Calculated properties

Mg2PdAl in P4/mmm, tetragonal, -1.2% uniaxial strain along [100]
functional: LDA
density of states within about 0.2 eV of the Fermi level: 0.349 states/eV per atom
mean Fermi velocity: 9.056 10⁵ m/s
energy relative to the unstrained cell: 0.441 meV/atom
uniaxial stress, positive in tension: -0.484 GPa

AgCu7 in Fm-3m, cubic
functional: WC
density of states within about 0.2 eV of the Fermi level: 0.304 states/eV per atom
shear modulus (Hill average): 55.15 GPa
Young's modulus (Hill average): 148.2 GPa
elastic constant C11: 190.6 GPa
elastic constant C12: 141.5 GPa
elastic constant C44: 93.97 GPa

Zr2RuGe2 in P4/mbm, tetragonal, -1% uniaxial strain along [110]
functional: r2SCAN+SOC
density of states within about 0.2 eV of the Fermi level: 0.300 states/eV per atom
energy relative to the unstrained cell: 1.497 meV/atom
uniaxial stress, positive in tension: -2.726 GPa

MgHf2B6 in P6/mmm, hexagonal, on the lattice of MgTi2B6
functional: SCAN
density of states within about 0.2 eV of the Fermi level: 0.135 states/eV per atom

Ti3VB4 in Cm, monoclinic, +0.75% uniaxial strain along [100]
functional: LAK
density of states within about 0.2 eV of the Fermi level: 0.430 states/eV per atom

PtPd2Cu6 in C2/m, monoclinic
functional: r2SCAN
density of states within about 0.2 eV of the Fermi level: 0.305 states/eV per atom

ScNiAl2 in Cmcm
functional: N12
density of states within about 0.2 eV of the Fermi level: 0.465 states/eV per atom

Co5Ni3Ru2 in Amm2, orthorhombic
functional: HSE06
density of states within about 0.2 eV of the Fermi level: 0.414 states/eV per atom
spin polarisation near the Fermi level: -30.27 %
largest spin moment on one atom: 2.090 μB